First-principles data

Crystal & Symmetry & Case & Method & Remark & Result \\
\hline
Si6C5Ge & Pmm2 & indium substituting for silicon (site 1 of 4), sublattice concentration 1/24 & r2SCAN & - & density of states N(E) averaged over approximately E_F ± 0.4 eV 0.052 states/eV per atom \\
TaNbVN3 & P3m1 & oxygen substituting for nitrogen (next to 3 Nb and 3 V), dopant: O, 16.7% & r2SCAN & - & density of states N(E) averaged over approximately E_F ± 0.4 eV 0.227 states/eV per atom; spin polarization near the Fermi level 50.97 %; net magnetic moment of the simulation cell (spin only) 0.709 Bohr magnetons; maximum spin magnetic moment on a single atom 0.677 Bohr magnetons \\
barium silicide (BaSi2) & P6/mmm & - & r2SCAN & - & density of states N(E) averaged over approximately E_F ± 0.4 eV 0.490 states/eV per atom \\
Sr8Pt3Au5As8 & Amm2 & - & PBE & doubtful & density of states N(E) averaged over approximately E_F ± 0.4 eV 0.241 states/eV per atom; E_mix (ref. SrPtAs and SrAuAs, both P63/mmc) -6.354 meV atom⁻¹ \\